[v2-sregTM] Ru₂NiCu₅ in C2/m: density of electronic states g(E) within roughly 0.2 eV on either side of the Fermi level = 0.848 states/eV per atom
[optB86b-vdW] HfVMo₂N₂ in Amm2: density of electronic states g(E) within roughly 0.2 eV on either side of the Fermi level = 0.699 states/eV per atom
[hybrid DFT (HSE06)] BaIrIn2 in Cmcm, at 3 GPa: density of electronic states g(E) within roughly 0.2 eV on either side of the Fermi level = 0.369 states/eV per atom
[SOGGA] Mo₂WGe₂ in P4/mbm, on the lattice of Ti2WGe2: density of electronic states g(E) within roughly 0.2 eV on either side of the Fermi level = 0.747 states/eV per atom
[LDA (VWN)] CoPt₂ in I4/mmm, on the lattice of CoCu2: density of electronic states g(E) within roughly 0.2 eV on either side of the Fermi level = 1.044 states/eV per atom, mean magnitude of the group velocity on the Fermi surface = 4.436 10⁵ m/s, spin polarization around the Fermi energy = -4.54 %, maximum site-projected spin moment = 1.399 Bohr magnetons
[DFT (LDA)] TaPtS4 in P2/m: density of electronic states g(E) within roughly 0.2 eV on either side of the Fermi level = 0.523 states/eV per atom
[AM05+SOC] Ti₄IrCo in P4/mmm: density of electronic states g(E) within roughly 0.2 eV on either side of the Fermi level = 0.657 states/eV per atom
[OFR2] Ni₅CdP in P4/mmm, on the lattice of Ni5InP: density of electronic states g(E) within roughly 0.2 eV on either side of the Fermi level = 0.904 states/eV per atom